Formula, Space group, Case, Method, Remark, Result
ZnFePO5, P-1, "neutral Fe-on-Zn antisite, 32-atom cell", HISS, -, calculated highest occupied to lowest unoccupied eigenvalue gap 3.042 eV; total spin moment per cell 4 Bohr magnetons; highest spin moment of any atom 4.173 Bohr magnetons
MgB4, Pnma, "Ni substituting for B (4-fold site), 1 in 32", GGA-PBEsol, -, calculated highest occupied to lowest unoccupied eigenvalue gap 0.000 eV
InGaAlP3, #6, "Ga-site Sb (SbGa) (site 1 of 2), substitution level 1/4", WC, -, calculated highest occupied to lowest unoccupied eigenvalue gap 0.000 eV
SnGe3O8, P2/m, "neutral Ge vacancy (site 1 of 2), 48-atom cell", revPBE0, -, calculated highest occupied to lowest unoccupied eigenvalue gap 1.084 eV; total spin moment per cell 4 Bohr magnetons; highest spin moment of any atom 0.820 Bohr magnetons
PdZnF4, #82, "neutral Pd vacancy (VPd), 24-atom supercell", DSH, -, calculated highest occupied to lowest unoccupied eigenvalue gap 2.544 eV; highest spin moment of any atom 0.768 Bohr magnetons
L12 Pd3Sn, Pm-3m, "Mo substituting for Pd, 1 in 24", HSE06, -, calculated highest occupied to lowest unoccupied eigenvalue gap 0.000 eV
Zn5S3Se2, R3m, "P substituting for S (site 2 of 3), 16.7% P", LDA, -, calculated highest occupied to lowest unoccupied eigenvalue gap 0.000 eV
Rb2NiBr5, #107, "Rb-site Ba (BaRb), substitution level 1/8", GGA-PBEsol, -, calculated highest occupied to lowest unoccupied eigenvalue gap 0.000 eV
melilite-type Ba2CuGe2O7, -, "O-site P (PO) (next to 2 Ge), substitution level 1/28", HSE06, -, calculated highest occupied to lowest unoccupied eigenvalue gap 2.124 eV; total spin moment per cell 5 Bohr magnetons; highest spin moment of any atom 0.757 Bohr magnetons
Ge7Si, #6, -, AM05, -, calculated highest occupied to lowest unoccupied eigenvalue gap 0.000 eV
Hf2Sn2S5Se3, #156, "neutral S vacancy (VS) (site 5 of 5), 48-atom supercell", rVV10, "doubtful: the moment doesn't fit the electron count, so bands are partly filled on this k-mesh", calculated highest occupied to lowest unoccupied eigenvalue gap 0.000 eV
ZnSnSb2, #122, "Zn-site Si (SiZn), substitution level 1/8", PBEsol+D3(BJ), -, calculated highest occupied to lowest unoccupied eigenvalue gap 0.000 eV